First-principles data

| Formula | Space group | Case | Theory | Remark | Result |
|---|---|---|---|---|---|
| 4H-SiC | - | complex of O in an interstitial position and Si-site P, 4H polytype, charge -1, Cs symmetry, local vibrational mode: the 3rd highest of 5, in a phonon gap | r2SCAN | its lab check passed, but had no case like this | Δν_harm (¹²C→¹³C, one C at 1.88 Å from defect P) -14.1 1/cm |
| Ge(100)-(2×1):H,OH with one of each on every dimer and all OH along the same edge of the row | - | Zn atom (in C2H5Zn; bonded to C, and to 2 O of the surface) of the adsorbed product of the step O-H* + ZnEt2 → O-ZnEt* + C2H6, surface coverage 0.78 nm⁻² | PBEsol ΔSCF on r2SCAN+rVV10 geometries | not checked against measurements; the product may have lower forms | Zn 2p3/2 CLS relative to Zn with 2 C neighbors in gaseous Zn(C2H5)2 -1.82 eV |
| Nb | No. 229 | Ir_{i} diffusion | r2SCAN | not checked against measurements | highest saddle-point energy along the Ir diffusion path relative to bulk Ir 1.75 eV |
| wurtzite GaN | P63mc | In on Ga's site next to interstitial N, net spin 2 μB at charge +1 and 1 μB at charge 0, in a metastable form at charge 0 | r2SCAN | the pair isn't bound at some charges; such barriers missed their lab check, and real ones can be far lower | Eb,n (classical, CC diagram, q = +1 before capture) 0.01 eV; electron capture barrier from Marcus theory (initial charge state +1) 0.00 eV; Marcus barrier height for hole trapping at the defect with charge 0 0.08 eV |
| Co monomer on Cu(100) with a quarter of the first-layer atoms replaced by Ge | - | - | transition-state theory on r2SCAN+rVV10 | not checked against measurements; the adatom is metastable, as it's lower once it enters or rearranges the surface; the added element's arrangement is assumed; the prefactor is assumed, and may be tenfold off | Γex per path for adatom exchange with a surface atom at 25 °C 3.5e+06 s⁻¹; Γex per path for adatom exchange with a surface atom at 100 °C 5.9e+07 s⁻¹; Γex per path for adatom exchange with a surface atom at 250 °C 1.5e+09 s⁻¹; Γex per path for adatom exchange with a surface atom at 400 °C 8.9e+09 s⁻¹ |
| β-Ga2O3 | C2/m | Zr on Ga's site next to a vacancy of Ga, on the Ga site with 4 O neighbours at a mean 1.84 Å and the Ga site with 4 O neighbours at a mean 1.84 Å, net spin 2 μB at charge 0 and 1 μB at charge -1 | r2SCAN | it has rearranged away from the named sites; one charge is never the lowest (negative U); the host also self-traps holes; from an extrapolated curve; such barriers missed their lab check, and real ones can be far lower | classical barrier for hole capture at charge state -1 (configuration-coordinate diagram) 0.00 eV; Marcus barrier height for hole trapping at the defect with charge -1 0.00 eV |
| clean m-ZrO2(-111) | - | recoil ejection of Zr from the surface, T = 0 K, cell area A = 1.33 nm², E_recoil = 18.23 eV, outward and ⊥ surface, Zr bound to 6 substrate O atoms, height −0.90 Å relative to the topmost atom, single trajectory | r2SCAN molecular dynamics | - | θ of ejected ZrO2 (from the normal, on clearing the surface) 33 degrees; in-plane COM kinetic energy of the outgoing ZrO2 as it escapes the surface 0.33 eV; rotation-vibration kinetic energy of the ZrO2 fragment as it breaks free of the surface 1.29 eV; E_kin of the slab at the instant the ejected ZrO2 clears the surface 2.48 eV; maximum displacement magnitude among slab atoms when the ZrO2 has just cleared the surface 0.86 Å |
| amorphous Ga-Zn oxide (Ga:Zn = 1:1) | - | O atom (bonded to 1 Ga and 3 Zn; 3.60 Å from the defect) at interstitial H (charge -1; as a hydroxyl; nearest metals Zn at 2.2 Å, Ga at 2.5 Å, Zn at 2.5 Å, Zn at 2.7 Å and Ga at 3.0 Å) | r2SCAN | not checked against measurements; a learned potential made the glass; metals trap two of the electrons; without the cell's charged background, about 0.2 eV higher per unit of positive charge; with the core hole its sign may differ | initial-state O 1s core-level shift (CLS) from the mean O binding energy in the defect-free film -0.30 eV; initial-state ΔBE(O 1s) vs. the same atom without the defect -0.14 eV |
| initially bare (100) surface of ZrN after replacing 4.8 N per nm² with 2 O each | - | reaction N(surface) + 2 H2O(g) → 2 O(surface) + NH3(g) + 1/2 H2(g), lateral cell area of 0.84 nm² | r2SCAN+rVV10 | not checked against measurements; a rebuilt layer, which a real surface needn't reach | mean ΔE_rxn from zero up to this coverage -2.51 eV; mean reaction energy between 2.4 nm⁻² and this coverage -2.89 eV |
| α-quartz SiO2 | P3221 | Zr on Si's site next to a vacancy of O, net spin 1 μB at charge +1 and 0 μB at charge 0 | HISS | one charge is never the lowest (negative U); such values missed their lab check | structural relaxation energy of the q = +1 state from the atomic positions of the q = 0 state 1.52 eV; Huang–Rhys factor in charge state +1, starting from the geometry of charge state 0 34; effective vibrational energy ħΩ of the charge +1 state along the +1/0 configuration coordinate 37 meV; structural relaxation energy of the q = 0 state from the atomic positions of the q = +1 state 1.66 eV; Huang–Rhys factor in charge state 0, starting from the geometry of charge state +1 31; effective vibrational energy ħΩ of the charge 0 state along the +1/0 configuration coordinate 46 meV |
| amorphous form of In2O3 | - | O atom (bonded to 4 In; 2.80 Å from the defect) at interstitial H (charge -1; as a hydroxyl; nearest metals In at 2.6 Å, In at 2.7 Å, In at 2.8 Å, In at 2.8 Å and In at 2.9 Å) | LAK on r2SCAN geometries | such values missed their lab check; a learned potential made the glass; metals trap two of the electrons, and in HSE06 such forms are almost never as stable as charge +1; includes a lasting rearrangement of the glass | C_Q(¹⁷O) -3.04 MHz |
| a-InGaO (In:Ga = 1:2) | - | O atom (bonded to 2 In and 2 Ga; 3.10 Å from the defect) at an O vacancy holding one H (charge +1; as H on metal; the missing O was bonded to 2 In and 1 Ga; nearest metals Ga at 1.9 Å, In at 2.7 Å, Ga at 3.0 Å, Ga at 3.2 Å and In at 3.2 Å) | r2SCAN | not checked against measurements; a learned potential made the glass; without the cell's charged background, about 0.2 eV higher per unit of positive charge; with the core hole its sign may differ | initial-state O 1s core-level shift (CLS) from the mean O binding energy in the defect-free film -0.14 eV; initial-state ΔBE(O 1s) vs. the same atom without the defect -0.11 eV |
| zircon (ZrSiO4) | - | Au in an interstitial position | r2SCAN with HSE06 band edges | a lower state may be missing; the guest may have taken a host atom's site; the carriers may be the host's own; such peaks were too low in GaN | emission peak energy for radiative hole capture in charge state -1 1.88 eV |
| amorphous phase of In-Ga-Zn-O with 1:1:4 cation stoichiometry | - | O vacancy with one H 3.6 Å away (charge 0; as H on metal; the missing O was bonded to 2 In and 2 Zn; the metals nearest to the vacant site are In at 1.9 Å, In at 2.2 Å, Zn at 2.3 Å, Zn at 2.5 Å and In at 3.5 Å) | HSE06 | not checked against measurements; a learned potential made the glass; it may ionize in a larger cell | energy above the average of the two neighbouring charge states (positive values indicate a form that is never stable) 0.93 eV |
| Ir | No. 225 | He interstitial at the 60° 1/2⟨110⟩ dislocation, b = 1/2⟨110⟩, line direction ⟨110⟩, slip plane (111), defect spacing of 8.1 Å along the line | PBEsol | - | distance of the lowest-energy site from the dislocation core centre 2.7 Å |
| held-flat layered hexagonal AlN with O on the anion sublattice (6.25% of sites) and compensating vacancies on the cation sublattice (2.08% of sites) | - | clamped to the wurtzite phase's (0001) plane at +1% biaxial strain, Al47N45O3 cell | LDA | not checked against measurements | total energy difference with respect to the wurtzite-phase film 298.0 meV per formula unit |